Simulation summary

AgHf2Pd9 (space group P4/mmm); r2SCAN; ΔE_f -0.6 eV atom⁻¹
Ba2PbSe4Sr (space group P2/m); r2SCAN+rVV10; V_zz(Sr) 0.99 ×10²¹ V/m²; EFG asymmetry parameter η at the Sr site 0.04; absolute value of eQV_zz/h at the strontium nucleus 7.34 MHz; max. NQR freq. (Sr) 1.22 MHz; V_zz(Pb) 0.70 ×10²¹ V/m²; EFG asymmetry parameter η at the Pb site 0.03
F6HfHg3Te2 (space group P-3m1); r2SCAN+rVV10; ΔE_f -2.2 eV atom⁻¹
MgS4TiY (space group Imma); r2SCAN; ΔE_f -1.9 eV atom⁻¹